Simulation summary

a Si vacancy near the interface of SiO2 on 4H-SiC(1-100), 1.9 Å into the 4H-SiC from interface 1, at a site bonded to 4 C
functional: TASK
remark: one site in one model; the defect moves or rebonds away from this site; its rebonding leaves an atom further out short of a bond; a broken-symmetry spin state; the same calculation in HSE06 missed its lab check
disproportionation energy U_eff for 2 D^q → D^(q+1) + D^(q−1), q = +1: 0.70 eV
disproportionation energy U_eff for 2 D^q → D^(q+1) + D^(q−1), q = 0: 0.03 eV